Task: estimate the DFT (r2SCAN) result for Y6Ge2SbS3 (space group C2/m).
Answer: states at Fermi level with spin-orbit coupling 0.18 per eV per atom

Q: What does DFT (r2SCAN) give for In5Sn (space group C2/m)?
A: The states at Fermi level with spin-orbit coupling is 0.43 per eV per atom.

Q: What does DFT (r2SCAN) give for the calcium copper antimonide Ca3Cu2Sb3 (space group Cmcm)?
A: The states at Fermi level with spin-orbit coupling is 0.27 per eV per atom.

Q: What does DFT (r2SCAN) give for CsHg2F8 (space group Immm)?
A: The states at Fermi level with spin-orbit coupling is 0.21 per eV per atom.

Q: What does r2SCAN+rVV10 give for the rhenium bromide ReBr5 (space group P-1)?
A: The states at Fermi level with spin-orbit coupling is 0.50 per eV per atom.

Q: What does DFT (r2SCAN) give for the lead chromium sulfide PbCr3S5 (space group C2/m)?
A: The states at Fermi level with spin-orbit coupling is 0.23 per eV per atom.

Task: estimate the r2SCAN+rVV10 result for AuGaBr5 (space group C2/c).
Answer: states at Fermi level with spin-orbit coupling 0.05 per eV per atom

Q: What does r2SCAN+rVV10 give for the francium zirconium sulfide FrZr2S4 (space group P2/m)?
A: The states at Fermi level with spin-orbit coupling is 0.37 per eV per atom.